Simulation summary

[r²SCAN] ordered Ba0.5Sr0.5RuO3 (Imm2, No. 44), uniaxial [001] strain of +1.5%, laterally clamped: net magnetization = 0.4 μB per atom
[r²SCAN+D3(BJ)] C6H10Cl4N4Ni (P-1, No. 2): volume per atom = 12 Å3/atom
[GGA-PBEsol] Sc3Sn (Pm-3m, No. 221): second-order elastic constant C44 = 43.38 GPa, Poisson's ratio (Voigt–Reuss–Hill average) = 0.297, polycrystalline longitudinal sound velocity = 4.872 km s⁻¹, transverse elastic wave velocity in the polycrystal = 2.619 km s⁻¹, θ_D from the mean sound velocity = 310.9 K
[HSE] U3Si (triuranium silicide) (I4/mmm, No. 139), relaxed from Fmmm: computed electronic band gap = 0.0 eV [measured: U3Si (I4/mcm): band gap 0 eV (metallic, no gap)]
[r²SCAN] GeMoSiTaTi2 (Pm, No. 6), +2.4% shear deformation between [001] and [010]: mean nearest-neighbour distance = 2.549 Å, minimum first-shell distance around Ta = 2.612 Å, largest Ta–ligand distance in the first coordination shell = 2.729 Å
[OFR2] AlLaRu (C2/m, No. 12): DOS within ~0.2 eV of E_F = 0.624 states/eV per atom
[r²SCAN] Mg2Pt9Ru (P4/mmm, No. 123): unit-cell parameter a = 3.914 Å, cell parameter along the c axis = 11.80 Å, theoretical density = 17.51 g/cm^3, mean nearest-neighbour distance = 2.753 Å
[MACE-MPA-0 (machine-learned potential)] GdS2Tl (R-3m, No. 166): volume per atom = 27 Å3/atom